We ran r2SCAN meta-GGA on a C atom occupying a B lattice site in AlBAs2 [P-4m2] (1 out of 8) (remark: doubtful) and found that its net spin moment of the cell is 0.333 μB and its largest spin moment on one atom is 0.046 μB.
We ran WC on a neutral Sn-on-Sr antisite in SrLaFeSnO6 [Pc] (periodic cell with 40 atoms) (remark: not the ground state) and found that its net spin moment of the cell is 20 μB and its largest spin moment on one atom is 4.015 μB.